Relaxed structures from a DFT study of the gas-phase reaction Mo(MeCp)(CO)(NO) + Si(CH3)(OSiH3)3 → Mo(Si(OSiH3)3)(MeCp)(CH3)(CO)(NO); second reactant: a molecular model of a methyl, surface modeled: a low-k organosilicate

They can include metastable forms and fragments. Learned potentials proposed many of the starting structures.

A free molecule (8 C, 19 H, 1 Mo, 1 N, 5 O and 4 Si atoms, singlet), relaxed in ωB97X-D3(BJ):
38
pbc="F F F"
Mo -1.129 0.612 -0.343
C -1.776 1.929 -2.036
H -1.56 1.495 -3.022
H -2.869 1.999 -1.928
H -1.355 2.946 -2.006
C 0.357 3.08 1.558
H 0.326 3.63 2.513
H 1.307 2.527 1.516
H 0.344 3.818 0.743
C -0.81 2.138 1.455
C -2.078 2.401 0.875
H -2.362 3.328 0.378
C -2.906 1.246 1.018
H -3.933 1.146 0.671
C -2.148 0.258 1.705
H -2.477 -0.745 1.972
C -0.854 0.8 1.964
H -0.056 0.312 2.521
C 0.494 1.094 -1.434
O 1.398 1.433 -2.043
N -1.687 -0.833 -1.218
O -2.077 -1.826 -1.696
Si 1.157 -2.218 -2.633
H 0.348 -1.198 -3.348
H 0.506 -3.545 -2.746
H 2.512 -2.275 -3.236
O 1.321 -1.81 -1.054
Si 0.72 -0.941 0.206
O 0.172 -2.057 1.281
Si 0.249 -3.701 1.256
H 1.661 -4.16 1.321
H -0.484 -4.196 2.447
H -0.384 -4.239 0.026
O 2.038 -0.217 0.879
Si 3.642 -0.504 0.652
H 4.036 -0.179 -0.743
H 4.386 0.375 1.589
H 3.972 -1.923 0.939

The reactants' complex (8 C, 19 H, 1 Mo, 1 N, 5 O and 4 Si atoms, singlet), relaxed in ωB97X-D3(BJ):
38
pbc="F F F"
Mo 0.062 -0.546 1.629
C 0.614 1.887 3.898
H 1.486 2.231 3.325
H 0.188 2.754 4.428
H 0.959 1.164 4.651
C -0.414 1.272 2.99
C -1.338 0.235 3.327
H -1.404 -0.269 4.291
C -2.174 -0.003 2.195
H -2.974 -0.741 2.135
C -1.774 0.868 1.154
H -2.195 0.923 0.152
C -0.678 1.653 1.638
H -0.184 2.457 1.094
C -0.373 -2.487 1.28
O -0.614 -3.582 1.071
N 1.605 -1.032 2.374
O 2.619 -1.279 2.9
C -0.047 1.922 -3.874
H -0.558 1.521 -4.762
H 0.938 2.304 -4.181
H -0.638 2.765 -3.486
Si 0.138 0.619 -2.586
O 0.895 1.234 -1.284
Si 1.61 0.519 0.033
H 0.382 -0.922 -0.025
H 2.274 1.647 0.751
H 2.713 -0.355 -0.45
O 0.977 -0.649 -3.175
Si 1.86 -2.004 -2.922
H 3.303 -1.691 -3.063
H 1.605 -2.566 -1.573
H 1.47 -3.006 -3.947
O -1.344 0.068 -2.144
Si -2.069 -1.393 -2
H -1.072 -2.492 -1.971
H -2.998 -1.605 -3.139
H -2.849 -1.42 -0.735
